[MACE-MPA-0 (machine-learned potential)] La2Rh2Pd2BiSbAs2 in P21/m, 2 + 2 superlattice: G_VRH = 29.32 GPa, Young's modulus (Voigt–Reuss–Hill average) = 79.89 GPa, polycrystalline Poisson's ratio ν (Hill average) = 0.362, longitudinal acoustic velocity (polycrystalline average) = 3.862 km/s, polycrystalline shear wave velocity = 1.795 km/s, Debye characteristic temperature from elastic data = 216.5 K
[PET-MAD-S 1.6+D3(BJ) (machine-learned potential)] Sr4CuAuBi2 in P4/mmm, 1/1 superlattice: G_VRH = 16.63 GPa, Young's modulus (Voigt–Reuss–Hill average) = 42.83 GPa, polycrystalline Poisson's ratio ν (Hill average) = 0.288, longitudinal acoustic velocity (polycrystalline average) = 2.840 km/s, polycrystalline shear wave velocity = 1.549 km/s, Debye characteristic temperature from elastic data = 164.1 K
[PET-OMAD-S (machine-learned potential)] ordered MgCd2Al0.5Ga0.5 in C2/m, 2/2 superlattice: G_VRH = 9.89 GPa, Young's modulus (Voigt–Reuss–Hill average) = 27.93 GPa, polycrystalline Poisson's ratio ν (Hill average) = 0.413, longitudinal acoustic velocity (polycrystalline average) = 3.287 km/s, polycrystalline shear wave velocity = 1.268 km/s, Debye characteristic temperature from elastic data = 157.5 K
[SevenNet-l3i5 (machine-learned potential)] Ti2Pt2CuPdAu2 in P-4m2, 1/1 superlattice: G_VRH = 41.04 GPa, Young's modulus (Voigt–Reuss–Hill average) = 114.2 GPa, polycrystalline Poisson's ratio ν (Hill average) = 0.392, longitudinal acoustic velocity (polycrystalline average) = 4.070 km/s, polycrystalline shear wave velocity = 1.717 km/s, Debye characteristic temperature from elastic data = 231.1 K
[PBEsol] Ga2VPO8 in P-4, 1/1 superlattice: G_VRH = 11.42 GPa, Young's modulus (Voigt–Reuss–Hill average) = 27.82 GPa, median optical transition energy E_med = 7.824 eV, polycrystalline Poisson's ratio ν (Hill average) = 0.218, longitudinal acoustic velocity (polycrystalline average) = 3.327 km/s, polycrystalline shear wave velocity = 1.997 km/s
[PET-OMat-S (machine-learned potential)] Cd2C3 in C2/m (remark: doubtful): G_VRH = 24.38 GPa, Young's modulus (Voigt–Reuss–Hill average) = 66.09 GPa, highest phonon frequency at q = 0 for the cell used in the calculation = 1692 cm-1, polycrystalline Poisson's ratio ν (Hill average) = 0.355, longitudinal acoustic velocity (polycrystalline average) = 4.421 km/s, polycrystalline shear wave velocity = 2.095 km/s
[MACE-MPA-0 (machine-learned potential)] SnPbBiSbO4Cl2 in Cm, 2/2 superlattice: G_VRH = 16.71 GPa, Young's modulus (Voigt–Reuss–Hill average) = 44.18 GPa, polycrystalline Poisson's ratio ν (Hill average) = 0.322, longitudinal acoustic velocity (polycrystalline average) = 3.097 km/s, polycrystalline shear wave velocity = 1.588 km/s, Debye characteristic temperature from elastic data = 195.7 K
[PET-OMat-S (machine-learned potential)] FeRuN4 in P2_12_12, 2/2 superlattice: G_VRH = 172.0 GPa, Young's modulus (Voigt–Reuss–Hill average) = 427.1 GPa, polycrystalline Poisson's ratio ν (Hill average) = 0.241, longitudinal acoustic velocity (polycrystalline average) = 8.486 km/s, polycrystalline shear wave velocity = 4.954 km/s, Debye characteristic temperature from elastic data = 804.4 K
[SevenNet-l3i5 (machine-learned potential)] TaMoRh2 in P4/mmm, 1/1 superlattice: G_VRH = 57.33 GPa, Young's modulus (Voigt–Reuss–Hill average) = 160.9 GPa, elastic tensor component C11 = 386.0 GPa, elastic tensor component C12 = 196.9 GPa, elastic tensor component C13 = 239.0 GPa, elastic tensor component C33 = 362.1 GPa
[PET-OMat-S (machine-learned potential)] Mg2Pd3Au3 in Pmm2, 1/1 superlattice: G_VRH = 34.15 GPa, Young's modulus (Voigt–Reuss–Hill average) = 93.44 GPa, highest phonon frequency at q = 0 for the cell used in the calculation = 236.9 cm-1, polycrystalline Poisson's ratio ν (Hill average) = 0.368, longitudinal acoustic velocity (polycrystalline average) = 3.708 km/s, polycrystalline shear wave velocity = 1.693 km/s
[MACE-MPA-0 (machine-learned potential)] GdZn2SiGe in P4/mmm, 1/1 superlattice: G_VRH = 29.68 GPa, Young's modulus (Voigt–Reuss–Hill average) = 78.97 GPa, polycrystalline Poisson's ratio ν (Hill average) = 0.330, longitudinal acoustic velocity (polycrystalline average) = 4.079 km/s, polycrystalline shear wave velocity = 2.054 km/s, Debye characteristic temperature from elastic data = 260.0 K
[PBEsol] ordered Zn0.5Cd0.5Se in R3m, 2/2 superlattice: G_VRH = 19.57 GPa, Young's modulus (Voigt–Reuss–Hill average) = 52.68 GPa, polycrystalline Poisson's ratio ν (Hill average) = 0.346, longitudinal acoustic velocity (polycrystalline average) = 3.878 km/s, polycrystalline shear wave velocity = 1.883 km/s, Debye characteristic temperature from elastic data = 214.7 K